First-principles data

Fe2Ni2In (space group R-3m, rhombohedral); SevenNet-0 (machine-learned potential); shear modulus (Hill average) 20.55 GPa; Young's modulus (Hill average) 58.77 GPa; elastic constant C11 212.0 GPa; elastic constant C12 134.8 GPa; elastic constant C13 117.5 GPa; elastic constant C33 143.0 GPa
HfOHI (space group R-3m); MACE-MPA-0+D3(BJ) (machine-learned potential); shear modulus (Hill average) 26.78 GPa; Young's modulus (Hill average) 68.03 GPa; elastic constant C11 185.2 GPa; elastic constant C12 84.43 GPa; elastic constant C13 4.49 GPa; elastic constant C33 39.76 GPa
gamma-CuBr (space group F-43m, cubic), pressure: 0.5 GPa; PBEsol; shear modulus (Hill average) 12.43 GPa; Young's modulus (Hill average) 34.78 GPa; elastic constant C11 66.52 GPa; elastic constant C12 52.93 GPa; elastic constant C44 18.60 GPa; vs measured: CuBr (F-43m) at ambient pressure: C11 = 43.5 GPa, C12 = 34.9 GPa, C44 = 14.7 GPa
Sr4MgZnAl2In4 (space group P1, triclinic); PET-OMat-S (machine-learned potential); shear modulus (Hill average) 21.72 GPa; Young's modulus (Hill average) 53.82 GPa; highest zone-centre vibration of the computed cell 229.8 cm⁻¹; energy of mixing from Sr2MgAlIn2 and Sr2ZnAlIn2 in the Cm structure 2.533 meV/atom; Poisson's ratio (Hill average) 0.239; longitudinal speed of sound in a polycrystal 3.696 km/s
In6GaPAs6 (space group R3m, rhombohedral); PET-OMAD-S (machine-learned potential); shear modulus (Hill average) 25.47 GPa; Young's modulus (Hill average) 66.24 GPa; elastic constant C11 93.81 GPa; elastic constant C12 36.70 GPa; elastic constant C13 33.18 GPa; elastic constant C33 104.5 GPa
Pd5AuIn2 (space group I4/mmm, tetragonal); PET-OMAD-S (machine-learned potential); shear modulus (Hill average) 52.49 GPa; Young's modulus (Hill average) 141.7 GPa; elastic constant C11 228.2 GPa; elastic constant C12 102.4 GPa; elastic constant C13 139.3 GPa; elastic constant C33 193.6 GPa
ordered Ga0.2Al0.8Sb (space group R3m, rhombohedral); PET-OMAD-S+D3(BJ) (machine-learned potential); shear modulus (Hill average) 29.11 GPa; Young's modulus (Hill average) 74.40 GPa; elastic constant C11 101.0 GPa; elastic constant C12 36.62 GPa; elastic constant C13 30.09 GPa; elastic constant C33 106.7 GPa
KNaMg2As2 (space group P4mm); PBEsol; shear modulus (Hill average) 16.45 GPa; Young's modulus (Hill average) 41.88 GPa; elastic constant C11 73.39 GPa; elastic constant C12 7.93 GPa; elastic constant C13 18.98 GPa